PET-OMat-S (machine-learned potential) gives B2NSb (space group P-6m2) (remark: doubtful: it includes the strain energy of another functional's geometry) a heat of formation of 1.63 eV per atom.

TPSS predicts that RePtSe4 (space group P3m1, trigonal) has a N(E) within ~0.2 eV of EF of 0.526 states/eV per atom, a near-EF spin polarization of 79.61 % and a maximum atom-resolved spin moment of 0.870 μ_B.

PBE predicts that TiC (space group Fm-3m, cubic) (on the lattice of VC) has a Poisson's ratio (Voigt–Reuss–Hill average) of 0.253, a longitudinal acoustic velocity (polycrystalline average) of 11.40 km s⁻¹, a shear sound speed (polycrystalline) of 6.557 km s⁻¹ and a ΘD (elastic) of 1044 K. Experimentally, unstrained TiC (Fm-3m) has a longitudinal speed of sound of 10.09 km/s (ceramic, 96% dense, pulse-echo ultrasonic), a transverse speed of sound of 6.1 km/s (ceramic, 96% dense, pulse-echo ultrasonic) and a Debye temperature of 860 K (calorimetric). Experimentally, unstrained TiC (face centered cubic, Fm-3m) has a Poisson's ratio of 0.19.

PET-OMat-S (machine-learned potential) gives Pt2YSb2 (space group I4/mmm, tetragonal) a wavenumber of the lowest-lying optical phonon at the Brillouin zone centre (negative if imaginary) of -77.03 cm⁻¹.

PBE gives VLiAsO5 (space group Pnma, orthorhombic) (+1.5% uniaxial strain along [100], other dimensions held) a mean nearest-neighbor separation of 1.745 Å, a d_min(Li–first shell) of 2.063 Å and a longest Li–X distance (X = first-shell neighbor) of 2.253 Å.

WC gives Al2B2N3P (space group P3m1) a computed energy band gap of 0.79 eV.

PBE predicts that a 2D form of AuBr has an a-axis length of 5.967 Å, a mean nearest-neighbor separation of 2.488 Å, a separation of the outermost nuclei along the surface normal of 3.982 Å, a d_min(Br–first shell) of 2.488 Å and a longest Br–X distance (X = first-shell neighbor) of 2.488 Å.

rev-vdW-DF2 predicts that Sn4Se3Te (space group P4mm) (on the lattice of Pb4Se3Te) has a mean nearest-neighbor separation of 2.900 Å and an average Sn-site bond length (6 nearest neighbors) of 3.141 Å.

r2SCAN+SOC predicts that HgGeSb2 (space group R3m, rhombohedral) (remark: doubtful: it includes the strain energy of another functional's geometry) has a heat of formation of 0.12 eV per atom.

LAK predicts that MoTiN2 (space group P-3m1, trigonal) (at 15 GPa) has a N(E) within ~0.2 eV of EF of 0.254 states/eV per atom.

Stillinger-Weber (force field) gives Zn5HgS4Se2 (space group Cm, monoclinic) an incompressibility of 80 GPa.

PBEsol predicts that ordered CoNi3Si1.5Ge0.5 (space group P3m1, trigonal) (at 10 GPa) has a volume change of -3.969 %.

HSE06@PBE gives a 2D form of GeBiSbS4 (+0.5% biaxial strain in its plane) (remark: doubtful) an ionization potential of 6.02 eV.

PET-MAD-S 1.6 (machine-learned potential) predicts that SnAuIn3 (space group Cm, monoclinic) has a V/N of 24.6 A^3/atom.

PBE gives CsBrF (space group I4/mmm, tetragonal) a computed energy band gap of 2.65 eV.

HSE06@PBE predicts that ordered Mg1.5Zn1.5WN4 (space group Pm, monoclinic) (+3% biaxial strain in the (001) plane, other dimensions held) has a computed energy band gap of 3.93 eV.

GFN1-xTB (tight binding) gives ordered WS1.5Se0.5 (space group P-6m2, hexagonal) a V/N of 17.4 A^3/atom.

PBE gives Al2CuTi3 (space group P2/m, monoclinic) (+6.75% shear strain between [001] and [010]) a N(E) within ~0.4 eV of EF of 0.957 states/eV per atom.

MS2 predicts that ordered NiGe0.5Si0.5 (space group Pmn21, orthorhombic) (remark: doubtful: it includes the strain energy of another functional's geometry) has a heat of formation of -0.37 eV per atom.

PBE gives TiW4CN4 (space group P3m1, trigonal) an a-axis length of 2.887 Å, a c-axis lattice parameter of 14.29 Å, a density ρ of 13.70 g/cm³ and a mean nearest-neighbor separation of 2.176 Å.

GFN1-xTB (tight binding) gives Ti5TlSe8 (space group C2/m, monoclinic) (at 1 GPa) (remark: doubtful: it relaxed to a cell whose proportions differ from the given one's by over 8%) a computed energy band gap of 0.00 eV.

PET-OMat-S (machine-learned potential) gives VIr2NiSi4 (space group P4/mmm) (remark: without LO-TO splitting) a highest Γ-point phonon frequency of 387 cm⁻¹.

PET-OMat-S (machine-learned potential) predicts that Sc2BiTiO6 (space group R3, rhombohedral) (remark: without LO-TO splitting) has a highest Γ-point phonon frequency of 602 cm⁻¹.

LDA predicts that SnTiS3Se (space group P3m1, trigonal) (-4.5% biaxial strain in the (0001) plane) has a ΔE vs. the undeformed cell of 49.63 meV atom⁻¹ and a mean biaxial stress (tension positive) of -9.296 GPa.

PBE gives ordered In0.4Ga0.4Al0.2As (space group R3m, rhombohedral) (+1% uniaxial strain along [1-100]) an a-axis length of 4.215 Å, a c-axis lattice parameter of 51.33 Å, a density ρ of 4.894 g/cm³, a mean nearest-neighbor separation of 2.524 Å, a d_min(As–first shell) of 2.471 Å and a longest As–X distance (X = first-shell neighbor) of 2.673 Å.

PBE gives Sr2SiN2Cl2 (space group C2/m, monoclinic) a heat of formation of -1.38 eV per atom.

PBE+D3(BJ) gives MgGeO2 (space group Amm2, orthorhombic) a V/N of 11.6 A^3/atom.

EAM (force field) predicts that Ni2Co3 (space group C2/m, monoclinic) has a V/N of 11.1 A^3/atom.

WC gives NiPtGe2 (space group Pmn21, orthorhombic) (+1% biaxial strain in the (001) plane, other dimensions held) a N(E) within ~0.2 eV of EF of 0.327 states/eV per atom, a ΔE vs. the undeformed cell of 3.225 meV atom⁻¹ and a mean biaxial stress (tension positive) of 3.267 GPa.

LDA gives Ru2WNb2Ta (space group P4mm, tetragonal) a heat of formation of -0.19 eV per atom.

MS2 gives ordered PtS0.75Se1.25 (space group P3m1, trigonal) a N(E) within ~0.4 eV of EF of 0.158 states/eV per atom.

r²SCAN gives Ni2LuSi2 (space group I4/mmm, tetragonal) (-2% biaxial strain in the (001) plane) a computed energy band gap of 0.00 eV.